First-principles data

[GGA-PBEsol] Q³ α-cristobalite SiO₂(101) surface (4.9 SiOH nm⁻²), band of the rock of CH3 bonded to Si (mixed with the antisymmetric Si-C stretch of CH3 bonded to Si; the 3rd highest in wavenumber of 3 such; 2 modes per cell) at the reacting site before the step O-SiMe3* + ZrCl4 → O-ZrCl3* + SiMe3Cl (earlier: SiMe3(NMe2) binds at O-H and loses NMe2 as HNMe2), 1.6 nm² surface cell (remark: not checked against measurements; less sure, as it couples to atoms that were held; rough, from few k-points): sum of the two in-plane components of the infrared intensity per cell = 33 km/mol